Computed values

Boltzmann equation in PET-MAD, on a structure that the potential relaxed and DFT didn't predicts that tetragonal HgGa2GeP4 (space group I-42m) (temperature: 300, grain: 50) has a mean lattice thermal conductivity in grains of 50 nm at 300 K by the Boltzmann equation in a learned potential of 4.21 W/(m K).
Boltzmann equation in PET-MAD, on a structure that the potential relaxed and DFT didn't gives rhombohedral MgW6O12 (space group R3) (temperature: 300, grain: 50) a mean lattice thermal conductivity in grains of 50 nm at 300 K by the Boltzmann equation in a learned potential of 3.05 W/(m K).
Boltzmann equation in PET-OMat, on a structure that the potential relaxed and DFT didn't predicts that cubic manganese(II) oxide (MnO) (space group F-43m) (temperature: 300, grain: 50) has a mean lattice thermal conductivity in grains of 50 nm at 300 K by the Boltzmann equation in a learned potential of 15.79 W/(m K).
Boltzmann equation in PET-MAD, on a structure that the potential relaxed and DFT didn't predicts that orthorhombic potassium cuprate(III) (KCuO2) (space group Cmcm) (temperature: 300, grain: 50) has a mean lattice thermal conductivity in grains of 50 nm at 300 K by the Boltzmann equation in a learned potential of 3.28 W/(m K).
Boltzmann equation in PET-MAD, on a structure that the potential relaxed and DFT didn't gives trigonal CaMg2BiP (space group P3m1) (temperature: 300, grain: 50) a mean lattice thermal conductivity in grains of 50 nm at 300 K by the Boltzmann equation in a learned potential of 1.52 W/(m K).